Calculated properties

Zr2GaP (zirconium gallium phosphide) (P2_1/m) by r2SCAN meta-GGA => CIE 1976 lightness 76, a* 0.00, color parameter b* 4, C* value in CIELAB color space 4
Gd2PdPt3Sn2 intermetallic (P3m1) by r2SCAN meta-GGA => DOS at EF with SOC 0.46 per eV per atom
Mg4PdSn2 intermetallic (Cmmm) by r2SCAN meta-GGA => CIE 1976 lightness 80, a* -1, color parameter b* -4, C* value in CIELAB color space 4
HoAu2Si2 (holmium gold silicide) (I4/mmm) by r2SCAN meta-GGA => interband part of Im ε(ω) at a photon energy of 0.5 eV 5.5, interband part of Im ε(ω) at a photon energy of 0.75 eV 27, interband part of Im ε(ω) at a photon energy of 1 eV 29, interband part of Im ε(ω) at a photon energy of 1.25 eV 27, interband part of Im ε(ω) at a photon energy of 1.5 eV 22, interband part of Im ε(ω) at a photon energy of 2 eV 16
SrMg2Pt2 intermetallic (I4/mmm) by r2SCAN meta-GGA => bulk modulus B0 76 GPa
lithium nickelate (P2_1/c) by r2SCAN+U => electron DOS mass mde 10 m_0, CB effective density of states at room temperature 8e+20 cm⁻³, energy offset of the next same-spin conduction band 0.00 eV, hole eff. mass 1.4 m_0, hole density-of-states effective mass 1.8 m_0, effective density of states for holes at room temperature 6.1e+19 cm⁻³
copper niobate (C2) by r2SCAN meta-GGA => average electron effective mass 9.50 m_0
TlUH2Cl8 (P-1) by r2SCAN+rVV10 => average electron effective mass 19.00 m_0
Sr3GeCl2 (Immm) by HSE06 hybrid DFT => calculated minimum direct energy gap 0.48 eV, calculated fundamental gap including spin–orbit effects 0.40 eV, calculated smallest same-k valence-to-conduction gap with SOC 0.48 eV
Hf2Ni3Si4 (hafnium nickel silicide) (Cmce) by r2SCAN meta-GGA => interband part of Im ε(ω) at a photon energy of 3 eV 16, interband part of Im ε(ω) at a photon energy of 5 eV 11
VPdPt2 (I4/mmm) by r2SCAN meta-GGA => absorption cross section per particle volume (C_abs/V) for a small sphere immersed in water, 400 to 700 nm 8.6 μm²/μm³, absorption cross section per particle volume (C_abs/V) for a small sphere immersed in water, 700 to 1350 nm 2.9 μm²/μm³
C12H17NO7 (C2) by r2SCAN+rVV10 => average electron effective mass 10.00 m_0
BaPuV2O8 (barium plutonium vanadium oxide) (C2/m) by r2SCAN meta-GGA => electron effective mass me* along the a direction 33 m_0, electron effective mass along the b axis 46 m_0
Ba2AgAl7 intermetallic (P-4m2) by r2SCAN meta-GGA => interband part of Im ε(ω) at a photon energy of 0.5 eV 45, interband part of Im ε(ω) at a photon energy of 0.75 eV 33, interband part of Im ε(ω) at a photon energy of 1 eV 28, interband part of Im ε(ω) at a photon energy of 1.25 eV 22, interband part of Im ε(ω) at a photon energy of 1.5 eV 21, interband part of Im ε(ω) at a photon energy of 2 eV 29
Co2VO3(PO4) (Cm) by r2SCAN+U => effective density of states for holes at room temperature 4.5e+20 cm⁻³, ΔE to next VB (same spin) 0.12 eV, absolute energy difference between the majority- and minority-spin VBMs 0.09 eV
La2AgGa3 intermetallic (P3m1) by r2SCAN meta-GGA => mean atoms-in-molecules (AIM) basin volume for La 23.5 Å^3, mean atoms-in-molecules (AIM) basin volume for Ag 24.4 Å^3, mean atoms-in-molecules (AIM) basin volume for Ga 24.3 Å^3
Mg5Pd3Zn (P63/mcm) by r2SCAN meta-GGA => absolute value of eQV_zz/h at the zinc nucleus 4.59 MHz, position of the highest-frequency peak in the zinc NQR spectrum 1.38 MHz
Ce3UO8 (cerium uranium oxide) (R-3m) by r2SCAN+U => 5f orbital population per U atom (occupied states) 2.5, U 5f-band center vs. EF (occupied states) -2.89 eV, 2p orbital population per O atom (occupied states) 4.7, O 2p-band center vs. EF (occupied states) -3.94 eV
Zr2Cr2Ge2C (C2/m) by r2SCAN meta-GGA => 4p orbital population per Ge atom (occupied states) 3.0, Ge 4p-band center vs. EF (occupied states) -3.73 eV, 2p orbital population per C atom (occupied states) 3.3, C 2p-band center vs. EF (occupied states) -4.00 eV
rubidium oxalate (Pbam) by r2SCAN meta-GGA => electron DOS mass mde 1.6 m_0, CB effective density of states at room temperature 5.2e+19 cm⁻³, energy separation to the next conduction band 0.03 eV, hole eff. mass 6.2 m_0, hole density-of-states effective mass 8.7 m_0, effective density of states for holes at room temperature 6.4e+20 cm⁻³
CaMg2Au2Al2 intermetallic (R-3m) by r2SCAN meta-GGA => average volume per atom 20.7 Å³/atom
TiV2Pd9 (P4/mmm) by r2SCAN meta-GGA => partial DOS of Ti 3d states at EF per eV and Ti atom 0.45, partial DOS of V 3d states at EF per eV and V atom 1.60, partial DOS of Pd 4d states at EF per eV and Pd atom 0.24
Rb2CrU2S6 (rubidium chromium uranium sulfide) (C2/m) by r2SCAN+rVV10 => calculated band gap of the insulating spin channel 3.20 eV
V5W3O20 (P1) by r2SCAN+U => elastic constant C45 0.2 GPa, elastic constant C46 0.0 GPa, elastic constant C56 -0.6 GPa